Calculated properties

A surface Hf atom (bonded to 5 F and 2 O; 1.7 Å below the adsorbate-free surface's top heavy atom) beside reacted XeF2 (split into Xe (with no bond to the surface) and 2 × F (on Hf)) on a-HfO2 with F coverage of 6.7 nm⁻² (adsorbed at a surface density of 0.84 × 10¹⁴ per cm²) was studied in PBEsol ΔSCF on r2SCAN+rVV10 geometries (remark: its lab check passed, but had no case like this; one small patch, and a learned potential made the glass; the surface is metastable, as it has a lower form; its calibration, in a metal, may not carry over; other products may be lower; less sure for a transition metal in a compound), where its Hf 4f7/2 BE (vs. E_vac of the adsorbate-free surface, one-point calibration to experiment) equals 23.54 eV.
Within ωB97X-D3(BJ), the gas-phase protolysis NbF4I + HI → NbF3I2 + HF is found to have an entropy of activation at 298 K and 1 bar (singlet pathway, from separated reactants) of -153.1 J/(mol K) and a ZPVE term in the enthalpy barrier for the singlet channel with respect to infinitely separated reactants of -0.4 kJ mol⁻¹.
Within rev-vdW-DF2, the band of the wag of CH2 bonded to C and N (one mode per cell) at the reacting site before the step O-Hf(NEtMe)(OH)2* + H2O → O-Hf(OH)3* + HNEtMe (earlier: Hf(NEtMe)4 binds at O-H and loses NEtMe as HNEtMe, then H2O replaces the grafted group's NEtMe with OH, releasing HNEtMe (twice)) on low-cristobalite SiO2(101) (single-silanol coverage: 4.9 nm⁻²) (1.6 nm² supercell) (remark: not checked against measurements) is found to have an IR band intensity per simulation cell (electric field along the surface normal) of 4.4 km/mol.
Within r2SCAN meta-GGA, an O atom (bonded to 1 In and 3 Zn at 1.90 to 2.19 Å) in amorphous indium gallium zinc oxide with an atomic ratio of In:Ga:Zn = 5:1:3 (defect-free, melt-quenched sample 6) (remark: such values missed their lab check; a learned potential made the glass) is found to have a ¹⁷O NMR quadrupolar coupling parameter C_Q of 0.76 MHz and an electric field gradient asymmetry parameter of 0.14.
Within r2SCAN meta-GGA, O-deficient site (V_O) with added H close to the a-Al2O3/a-InGaZnO4 interface (1.2 Å from interface 1 on the amorphous Al2O3 side) (remark: one site in one model; the defect moves or rebonds away from this site; a lower structure may be missing; the passivant doesn't stay bonded at the defect; includes a wider rearrangement of the stack; its depth differs with its charge; not checked against measurements) is found to have an Eb (positive if bound) vs. interstitial H 5.2 Å into amorphous Al2O3, EF at the valence band maximum of amorphous InGaZnO4 of 0.11 eV, a hydrogen binding energy with respect to interstitial H 5.2 Å into amorphous Al2O3 (positive = bound), Fermi level in the middle of the amorphous InGaZnO4 band gap of 0.11 eV and an EB, positive when bound, relative to interstitial H 5.2 Å deep in amorphous Al2O3, EF = E_CBM of amorphous InGaZnO4 of 0.11 eV.
A Zn atom (neighbours O at 1.94, 2.04 and 2.05 Å; H at 1.61 Å; nearest metal Zn at 3.05 Å; 1.61 Å from the defect) at two interstitial H from a split H2 (charge 0; as one H on metal and a hydroxyl; the metals nearest to either H are Zn at 1.6 Å, Zn at 2.4 Å, Zn at 2.4 Å, Zn at 2.5 Å and In at 2.6 Å) in In-Zn-O in the amorphous phase (In:Zn at. ratio 1:2) was studied in r2SCAN ΔSCF (remark: not checked against measurements; a learned potential made the glass), where its Zn 2p core-level binding energy shift relative to the Zn average in the defect-free film equals -0.18 eV.
one palladium atom incorporated on the iridium sublattice of IrAl at 4.4 Å below the Al/Ir-terminated (110) face was studied in r2SCAN+rVV10 on rescaled rev-vdW-DF2 geometries (remark: the same calculation in rev-vdW-DF2 missed its lab check on pure metals), where its Pd-for-Ir substitution energy vs. solid palladium and iridium equals 0.59 eV.
Within transition-state theory with Eckart tunneling on ωB97M-V//ωB97X-D3(BJ), the gas-phase abstraction Sn(CH3)4 + CF3 → Sn(CH2)(CH3)3 + CHF3 is found to have a log10 of the reaction efficiency k/k_coll at 100 °C in the high-pressure limit of -7.8, a log10 of the reaction efficiency k/k_coll at 200 °C in the high-pressure limit of -7.1, a log10 of the reaction efficiency k/k_coll at 300 °C in the high-pressure limit of -6.7 and a log10 of the reaction efficiency k/k_coll at 400 °C in the high-pressure limit of -6.3.